First-principles data

## Fe1 Ga8 Ir4 Mn1 (space group #12)
HSE results
remark: doubtful: the reference from which the result counts may be unsound
mixing energy relative to MnIr₂Ga₄ and FeIr₂Ga₄ in the R3̄m structure: -0.649 meV/atom